Al2O3/In0.5Ga0.5As(001) with the substrate ending in a cation plane, As atom (bonded to 2 Ga at 2.42 to 2.49 Å and 2 In at 2.64 to 2.66 Å; 4.0 Å from the defect's centre; 7.8 Å into the In0.5Ga0.5As from the interface) at an As vacancy (charge +1; 7.9 Å into the In0.5Ga0.5As from the interface) in a stack by r2SCAN ΔSCF on HSE06 geometries (remark: atoms' shifts narrowly missed their lab check; one small model of the interface; the alloy is an ordered stand-in) => core-level As 3d binding-energy shift (relative to the mean line inside the In0.5Ga0.5As without the defect) 0.40 eV
amorphous In-Zn-O with In:Zn = 1:3, O atom (bonded to 1 In and 3 Zn; to 2 In and 2 Zn without the defect; 2.40 Å from the defect) at an O vacancy holding one H (charge +1; as H on metal; the missing O was bonded to 1 In and 3 Zn; nearest metals In at 1.9 Å, Zn at 2.0 Å, Zn at 2.0 Å, Zn at 2.3 Å and Zn at 3.4 Å) by r²SCAN (remark: such values missed their lab check; a learned potential made the glass; includes a lasting rearrangement of the glass) => quadrupole coupling C_Q of ¹⁷O -1.29 MHz, field-gradient asymmetry η 0.27
non-crystalline In–Ga–Zn oxide with [In]:[Ga]:[Zn] = 1:3:6, O atom (neighbours Ga at 1.86 Å (which has 3 O), Ga at 1.87 Å (4 O), Zn at 1.95 Å (5 O); 3.17 Å from the defect) at an O vacancy (charge +1; the missing O was bonded to 1 In, 1 Ga and 1 Zn; nearest metals Ga at 2.1 Å, In at 2.1 Å, Zn at 2.5 Å, Zn at 3.2 Å and Ga at 3.4 Å) by HSE06 on r2SCAN geometries (remark: not checked against measurements; a learned potential made the glass; this form is never the stable one in HSE06) => isotropic ¹⁷O hyperfine coupling -56.3 MHz, principal ¹⁷O hyperfine value (smallest in size) -49.7 MHz, principal ¹⁷O hyperfine value (middle in size) -50.0 MHz, principal ¹⁷O hyperfine value (largest in size) -69.1 MHz
reaction of adsorbed cyclo[C(O)CHCHCHCHCHCHCH] with adsorbed O to adsorbed cyclo[C(O)CCHCHCHCHCHCH] and OH on Cu(111) by rev-vdW-DF2 => C-H distance in the transition state (breaking bond) 1.44 Å, H-O distance in the transition state (forming bond) 1.26 Å, magnitude of the transition state's imaginary frequency (rigid slab) 1511 cm-1, net Bader charge on the adsorbate in the transition state -1.61 e, zero-point correction to the forward barrier -0.16 eV